Calculated properties

1. Sc2CoGa (space group Fm-3m): PBEsol (remark: not the ground state) cell parameter a 6.398 Å, mass per unit volume 5.542 g/cm^3, mean NN distance 2.771 Å, smallest interatomic separation 2.771 Å
2. NbRu3Ti2, (110) film, approx. thickness: 9 Å, orientation: {110} (parent cubic basis): PBEsol near-Fermi-level density of states (DOS, window half-width ≈ 0.2 eV) 0.701 states/eV per atom